Calculated properties

HSE06 run on Rb3Ag2MnBr8 [P-3m1] finished: theoretical Eg = 0.00 eV
HSE06 run on Cd2PCl [I-42d] finished: theoretical Eg = 1.96 eV